DFT results

- monoclinic NaAuH2O2 in Pm, monoclinic: PET-OMat-S (machine-learned potential) (remark: doubtful: it relaxed to a cell whose proportions differ from the given one's by over 8%) cell volume per atom 11.7 Å³ per atom
- MoTiTe4 in P-3m1: DFT (r2SCAN) theoretical bandgap 0.00 eV
- monoclinic TaNb5AsP5 in Cm, monoclinic: PET-MAD-S 1.6 (machine-learned potential) VRH shear modulus G 96.26 GPa, E_Hill 242.1 GPa, ν (Hill average) 0.258, speed of sound (longitudinal, polycrystalline) 6.277 km/s, shear sound speed (polycrystalline) 3.587 km/s, θD from the mean sound velocity 469.1 K
- triclinic Cd4SnGeSi2N8 in P1, triclinic: DFT (PBEsol) cell volume per atom 13.0 Å³ per atom
- ordered Mg0.5Hg0.5Cl2, two-dimensional structure: DFT (PBEsol) electron affinity (EA) 4.71 eV
- PbCdS2 in P-6m2: DFT-LDA (remark: doubtful) average DOS within approximately ±0.2 eV of the Fermi level 0.217 states/eV per atom
- monoclinic ordered In0.75Ga0.25Te in Pm, monoclinic: r²SCAN+D3(BJ) formation energy -0.43 eV atom⁻¹
- rhombohedral ScGaAl2S6 in R3, rhombohedral: hybrid DFT (HSE06) theoretical bandgap 2.45 eV
- trigonal ordered Mg0.375Zn0.625O in P3m1, trigonal, 12% unlike-species pairs, P3m1 ordering: PBEsol+D3(BJ) (remark: doubtful: it includes the strain energy of another functional's geometry) total energy minus that of the P3m1 configuration in which 25% of pairs are unlike 1.277 meV/atom
- rhombohedral ordered ZrS1.75Se0.25 in R3m, rhombohedral: BLYP hole effective mass (harmonic mean over directions) 0.560 m_e
- trigonal Zr2CrCN2 in P-3m1, trigonal: PET-OMat-S (machine-learned potential) wavenumber of the lowest-lying optical phonon at the Brillouin zone centre (negative if imaginary) 149.6 cm^-1
- hexagonal WMo2N3 in P63/mmc, hexagonal, under biaxial strain of -0.8% in the (0001) plane: DFT (r2SCAN) average DOS within approximately ±0.4 eV of the Fermi level 0.441 states/eV per atom
- orthorhombic KCNS: DFT (r2SCAN) (remark: doubtful) hole effective mass (harmonic mean over directions) 1.477 m_e
- trigonal Cu2ScGaO4 in P-3m1, trigonal: SevenNet-l3i5+D3(BJ) (machine-learned potential) C44 21.63 GPa, ν (Hill average) 0.363, speed of sound (longitudinal, polycrystalline) 6.374 km/s, shear sound speed (polycrystalline) 2.955 km/s, θD from the mean sound velocity 434.2 K
- orthorhombic PdNiAg2 in Pmmm, orthorhombic, under biaxial strain of -0.8% in the (010) plane: DFT (PBEsol) cell volume per atom 14.6 Å³ per atom
- cubic sodium tantalate: DFT (PBE) (remark: without LO-TO splitting) maximum zone-center phonon frequency (no LO-TO splitting) 563 cm^-1